Simulation summary

r2SCAN gives InGa$_3$AsBi$_3$ in Amm2, No. 38 a volumetric mass density of 6.849 g cm⁻³, an average nearest-neighbor distance of 2.631 angstrom, a cell length a of 4.450 angstrom, a lattice constant b of 8.885 angstrom, a unit-cell edge length c of 12.58 angstrom and an average of the 4 shortest interatomic distances from the Ga site of 2.700 angstrom.
PET-OMAD-S+D3(BJ) (machine-learned potential) predicts that BiCaLi in P6$_3$mc, No. 186 has a formation energy per atom of -0.6 eV per atom.
vdW-DF-cx predicts that ZnNiPdCa$_2$ in Imm2, No. 44 (at 5 GPa) has an electronic density of states near the Fermi level (within about 0.2 eV) of 0.449 states/eV per atom.
TASK predicts that Mg$_6$GeO$_8$ in Fm$\bar{3}$m, No. 225 (-4.5% biaxial strain in the (001) plane, other dimensions held) has a calculated band gap of 7.0 eV.